Computed values

Compound; System; Functional; Remark; Result
Si(001)-(2×1), otherwise clean, 1 subsurface P atom under the site; reaction H* + H* → H2(g) (recombinative desorption) at the two atoms of one dimer (Si-H and Si-H), 2.36 nm² cell; r²SCAN+rVV10; -; "transition-state interatomic distance of the H–H bond made in the reaction 0.97 Å; transition-state interatomic distance of the Si–H bond broken in the reaction, smaller of two values 1.68 Å; transition-state interatomic distance of the Si–H bond broken in the reaction, larger of two values 2.08 Å; lower limit of the transition-state imaginary frequency 891 cm^-1"
amorphous Ga2O3; one He atom, at one cell's lowest site, centred 2.72 Å from the nearest atom of the undisturbed glass, closest contact He to O 2.76 Å; PBE0-D3(BJ) on r²SCAN+rVV10 geometries; "not checked against measurements; a learned potential made the glass"; E_sol (vs. free gas, < 0 if bound) 0.00 eV
amorphous indium gallium zinc oxide with an atomic ratio of In:Ga:Zn = 1:2:1; "O atom (neighbours Ga at 1.83 Å (which has 4 O), Ga at 1.85 Å (4 O), Zn at 1.99 Å (4 O); 3.11 Å from the defect) at an O vacancy (charge +2; the missing O was bonded to 3 Ga; nearest metals Ga at 2.5 Å, Ga at 2.6 Å, Ga at 2.8 Å, Zn at 3.5 Å and Ga at 3.6 Å), 1 eV broadening, energy scale calibrated to ZnO's measured peak"; r²SCAN with half a core hole; "such values missed their lab check; a learned potential made the glass; includes a lasting rearrangement of the glass"; "oxygen K-edge XAS onset (0.25 Mb cross-section threshold) 532.52 eV; centre of gravity of the oxygen K-edge X-ray absorption spectrum over 528–548 eV 539.14 eV; O K-edge XAS peak position (1st of 4 peaks) 533.9 eV; O K-edge photoabsorption peak location (no. 2 of 4) 537.7 eV; O K-edge absorption peak energy (3rd of 4 peaks) 540.7 eV; energy of the 4th of 4 peaks in the oxygen K-edge X-ray absorption spectrum 543.3 eV"
Co at the Σ11 (113)[1-10] symmetric tilt grain boundary in fcc Rh; substituting for Rh, 2.78 solute atoms per nm²; r2SCAN; -; "minimum Co-Rh internuclear distance 2.47 Å; q_Bader(Co solute) 0.48 e; normal expansion relative to the clean grain boundary -0.04 Å; Co impurity moment 2.13 Bohr magnetons"